First-principles data

- the aqueous cleavage of the Si-N bond of Si(NH2)(OH)2-NHSiH3 (a cluster model of silicon nitride) by HF with H3PO4, 3 further explicit waters, etchant at 1 mol/L, its parts already together, associative path: PBE0-D3(BJ)/SMD//B3LYP-D4 (remark: this method missed its lab check; no saddle was found, so a constrained structure stands in for it) ΔG(isolated reactants → TS6) at 25 °C with the Si-N bond breaking in TS6 -34.6 kJ mol⁻¹
- aqueous-phase reaction Ge(OH)3-OGe(OH)3 + H2C2O4 breaking the Ge-O bond (cluster model of GeO2), extra explicit waters: 3, etchant: 1 M, mechanism: associative: ωB97M-V/SMD//B3LYP-D4 (remark: this method missed its lab check; the vibrations don't confirm a saddle) ΔG(isolated reactants → TS6) at 25 °C with the Ge-O bond breaking in TS6 31.8 kJ mol⁻¹
- wet-etch step in which aqueous OH⁻ breaks the Si-O bond of the SiO2 cluster model SiF3-OSi(OH)3, extra explicit waters: 6, etchant: 1 M, mechanism: associative: ωB97M-V/SMD//B3LYP-D4 (remark: this method missed its lab check; no saddle was found, so a constrained structure stands in for it; in ωB97M-V/SMD it lies below a neighboring minimum, so is no barrier from that side) ΔG(isolated reactants → TS6) at 25 °C with the Si-O bond breaking in TS6 -50.7 kJ mol⁻¹
- aqueous-phase rupture of the Ge–N linkage in GeF3-NHGe(OH)3, a molecular model of surface-oxidised germanium nitride, by H2O2 whose O–O bond stays unbroken, extra explicit waters: 3, etchant: 1 M, mechanism: associative: ωB97M-V/C-PCM//B3LYP-D4 (remark: this method missed its lab check; no saddle was found, so a constrained structure stands in for it) ΔG(isolated reactants → TS6) at 25 °C with the Ge-N bond breaking in TS6 6.1 kJ mol⁻¹